Computed values

[PBEsol] AuScS2 (R-3m) (remark: doubtful): CBM effective mass = 0.38 m_0
[HISS] Zr2Ge (I4/mcm) (remark: without LO-TO splitting): highest-frequency Γ mode without LO–TO splitting = 263 cm⁻¹
[LDA] TaIrNi (P63/mmc): cell volume per atom = 13.6 Å3/atom
[r2SCAN+D3(BJ)] C2H3AgClN (P21/m): lowest optical-branch frequency at the BZ center (negative for an imaginary mode) = 21.92 cm⁻¹
[LDA] Zn2PN3 (Cmc21), uniaxially strained by +1% along [100]: cell volume per atom = 10.2 Å3/atom
[WC] AgO (P42/mmc): computed bandgap energy = 0.00 eV; vs experiment: AgO (monoclinic, P21/c): band gap 0.7 eV
[rMGGAC] Rb2PI5 (I4mm): CBM effective mass = 0.61 m_0
[r²SCAN] ZnIn3AsS4 (P1): static dielectric constant ε_0 = 9.9